WNi4 on ZnO(0001) / r²SCAN / interfacial energy 2.12 J/m2